1. YScCu2Ga2 in P-3m1, No. 164: r²SCAN (remark: without LO-TO splitting) highest phonon wavenumber at q = 0 (without LO–TO splitting) 244 cm^-1
2. ScTiRuFe in F-43m, No. 216, fixed ScZrRuFe cell: PBEsol (remark: without LO-TO splitting) highest phonon wavenumber at q = 0 (without LO–TO splitting) 254 cm^-1